r2SCAN meta-GGA run on Ba8InGa2 [C2/m] finished: Ga 4s orbital occupancy per atom = 1.7, Ga 4s-band center vs. E_F (occupied states) = -5.35 eV, Ga 4p orbital occupancy per atom = 3.5, Ga 4p-band center vs. E_F (occupied states) = -0.79 eV
r2SCAN meta-GGA run on La12Cu5Bi [Immm] finished: Bi 6s orbital occupancy per atom = 1.7, Bi 6s-band center vs. E_F (occupied states) = -11.00 eV, Bi 6p orbital occupancy per atom = 3.7, Bi 6p-band center vs. E_F (occupied states) = -2.62 eV
r2SCAN meta-GGA run on La6Pd13Cd4 [Im-3m] finished: Cd 4d orbital occupancy per atom = 9.9, Cd 4d-band center vs. E_F (occupied states) = -9.15 eV
r2SCAN meta-GGA run on CaAu2Ge2 [I4/mmm] finished: Au 5d orbital occupancy per atom = 9.7, Au 5d-band center vs. E_F (occupied states) = -5.14 eV, Ge 4s orbital occupancy per atom = 1.6, Ge 4s-band center vs. E_F (occupied states) = -9.01 eV, Ge 4p orbital occupancy per atom = 3.3, Ge 4p-band center vs. E_F (occupied states) = -3.62 eV
r²SCAN+rVV10 run on C9H10Cl2N2 [P-1] finished: C 2p orbital occupancy per atom = 2.8, DOS-weighted average of E − E_VBM over occupied C 2p states = -5.13 eV, H 1s orbital occupancy per atom = 0.6, DOS-weighted average of E − E_VBM over occupied H 1s states = -6.29 eV, N 2p orbital occupancy per atom = 3.7, DOS-weighted average of E − E_VBM over occupied N 2p states = -7.28 eV
r2SCAN meta-GGA run on CaPt2Zn2 [I4/mmm] finished: Pt 5d orbital occupancy per atom = 9.4, Pt 5d-band center vs. E_F (occupied states) = -3.14 eV, Zn 3d orbital occupancy per atom = 10, Zn 3d-band center vs. E_F (occupied states) = -7.27 eV
r²SCAN+rVV10 run on Ra3MnN3 [P63/m] finished: Mn 3d orbital occupancy per atom = 5.3, Mn 3d-band center vs. E_F (occupied states) = -3.38 eV, N 2p orbital occupancy per atom = 4.3, N 2p-band center vs. E_F (occupied states) = -3.41 eV
r²SCAN+rVV10 run on FrAuThTe3 [Cmcm] finished: Au 5d orbital occupancy per atom = 9.7, DOS-weighted average of E − E_VBM over occupied Au 5d states = -3.92 eV, Th 6d orbital occupancy per atom = 2.5, Th 5f orbital occupancy per atom = 0.6, DOS-weighted average of E − E_VBM over occupied Th 5f states = -1.27 eV, Te 5s orbital occupancy per atom = 1.7